the transition state of the gas-phase protolysis Zr(CH3O)2Cl2 + CH3OH → Zr(CH3O)3Cl + HCl, singlet path; ωB97X-D3(BJ); length of the breaking Zr–Cl bond 3.02 angstrom; order of the breaking zirconium-chlorine bond from Mayer analysis 0.27; length of the breaking H–O bond 1.53 angstrom; order of the breaking hydrogen-oxygen bond from Mayer analysis 0.14; forming Zr–O bond length 2.01 angstrom; MBO of the forming Zr–O bond 0.70